{"compound": "4H-SiC", "space_group": "P63mc", "system": "F on C's site next to Ti on Si's site, 4H polytype, charge 0, spin 1/2, on the hexagonal site of Si and the quasi-cubic site of C, about Cs symmetry, nucleus: Si with 4 C at 1.88 to 1.90 Å, 5.21 Å from the atom with the most spin, mean of 2 alike", "method": "HSE06", "remark": "the isotropic part lacks core polarization", "isotropic ²⁹Si hyperfine parameter A_iso [MHz]": -17.4, "²⁹Si anisotropic HFCC A_aniso (A∥ = A_iso + 2A_aniso) [MHz]": -1.38}